Calculated properties

formula, symmetry, method, remark, enthalpy of formation [eV atom⁻¹]
TiCoPt2Al2, Amm2, DFT (PBEsol), doubtful: it includes the strain energy of another functional's geometry, -0.75
LiCo6Bi4, "P-6m2, No. 187", rSCAN, doubtful: it includes the strain energy of another functional's geometry, 0.42
Ni5B, I4/mmm, PET-OMat-S (machine-learned potential), -, 0.06
ordered CdS0.5Se0.5, "Pm, No. 6", DFT (PBE), -, -0.64
BaBiO2I, "Cmcm, No. 63", DFT (PBEsol), -, -1.95
WVSi4, "I4_1/amd, No. 141", r2SCAN meta-GGA, -, -0.36
RuPtNi6Si8, "Pm, No. 6", vdW-DF-cx, doubtful: it includes the strain energy of another functional's geometry, -0.54
GeSnC, "P3m1, No. 156", DFT (PBE), doubtful: it includes the strain energy of another functional's geometry, 0.64
Ru3RhCo2Al6, "Cmmm, No. 65", PET-OMat-S (machine-learned potential), -, -0.72
PtSn4, "Ccce, No. 68", PET-OMat-S (machine-learned potential), -, -0.29
HfSn2SiO8, "P3m1, No. 156", DFT (PBEsol), -, -2.10
Ru5Ni, "P-3m1, No. 164", r2SCAN meta-GGA, -, 0.06
Cr3Nb3Si2, "R32, No. 155", r2SCAN meta-GGA, doubtful: it includes the strain energy of another functional's geometry, -0.16
Al3NPAs, P3m1, DFT (PBE), -, -0.52
RuFe, "R-3m, No. 166", DFT (PBEsol), not the ground state, 0.17
Fe3SnSi, "R3m, No. 160", DFT (PBE), -, -0.07
V2TaNbSe8, C2/m, DFT-LDA, -, -0.66
TaV2MoO6, "R3, No. 146", r2SCAN meta-GGA, doubtful: it includes the strain energy of another functional's geometry, -2.35
MnBi2S4, R-3m, rev-vdW-DF2, -, -0.48
NbMoCN, P3m1, WC, doubtful: it includes the strain energy of another functional's geometry, -0.65
K3B2V3O12, "P-62m, No. 189", PBE+U, -, -2.41
In2AsP, P-4m2, DFT (PBE), -, -0.23
HgZnTe2, P63mc, DFT (PBEsol), -, -0.25
PtNiSn2, "P-3m1, No. 164", DFT (PBEsol), doubtful: it includes the strain energy of another functional's geometry, -0.46
CaPbF4, "P4/nmm, No. 129", SevenNet-0+D3(BJ) (machine-learned potential), -, -2.96
CoAgCu3, Imm2, DFT (PBE), -, 0.21
KBiTi2O6, Fm-3m, DFT-LDA, -, -2.69
Pb3S2Se, I4/mmm, DFT (PBE), -, -0.55
ZnHfO3, "R3c, No. 161", DFT (PBE), -, -2.68
Mg6O4SeS, "P-3m1, No. 164", SevenNet-0 (machine-learned potential), -, -2.01
LaLuO3, "P3m1, No. 156", DFT-LDA, -, -3.73
ZrTaC2, "P-3m1, No. 164", PW91, doubtful: it includes the strain energy of another functional's geometry, -0.81